SG4 run on ordered TaAl0.75Ga0.25B (space group Cm, no. 8) finished: formation energy from the elements = -0.54 eV atom⁻¹
r²SCAN+D3(BJ)-ATM run on BaCaLaNbO6 (space group Cm, no. 8) finished: formation energy from the elements = -3.30 eV atom⁻¹
HSE06 run on CaMn2P2 (space group P21/m) (remark: doubtful: it relaxed to a cell whose proportions differ from the given one's by over 8%) finished: formation energy from the elements = -0.76 eV atom⁻¹
r²SCAN run on ordered Hf1.5Ti2.5In (space group C2, no. 5) finished: formation energy from the elements = -0.09 eV atom⁻¹